Simulation summary

According to TASK, C on O's site with added H near the interface of amorphous Al2O3 on amorphous InGa3Zn2O8 (1.8 Å into the amorphous InGa3Zn2O8 from interface 1) (remark: one site in one model; a metastable level in HSE06; includes a wider rearrangement of the stack; its depth differs with its charge; the same calculation in HSE06 missed its lab check) has a transition level above valence band of amorphous InGa3Zn2O8 (+2/+1) of 1.14 eV. At the r2SCAN level, N_O near the a-HfO$_{2}$/a-InGa$_{3}$Zn$_{2}$O$_{8}$ interface (a-HfO$_{2}$ side, 1.1 Å from interface 1, site with 3 Hf nearest neighbors) (remark: one site in one model; a metastable level in HSE06; includes a wider rearrangement of the stack; not converged with the cell's size; the same calculation in HSE06 missed its lab check) shows a transition level above valence band of amorphous InGa3Zn2O8 (+2/+1) of 1.48 eV and a transition level above valence band of amorphous InGa3Zn2O8 (+1/0) of 1.42 eV.